Computed values

formula, symmetry, theory, remark, enthalpy of formation [eV per atom]
SnHfO3, P21/m, MS2, doubtful: it includes the strain energy of another functional's geometry, -2.75
monoclinic AlGa2, C2/m, HSE, -, 0.03